Calculated properties

crystal & functional & remark & log10 of an upper bound on the high-pressure rate constant in s⁻¹ (200 °C) & log10 of an upper bound on the high-pressure rate constant in s⁻¹ (300 °C) & log10 of an upper bound on the high-pressure rate constant in s⁻¹ (400 °C) \\
\hline
the gas-phase reaction Si(CH2SiMe3)(OMe)3 → Si(OMe)3 + CH2SiMe3 & a collision-limit estimate on ωB97M(2)//PBE0-D3(BJ) & not checked against measurements & -25.2 & -17.2 & -11.5 \\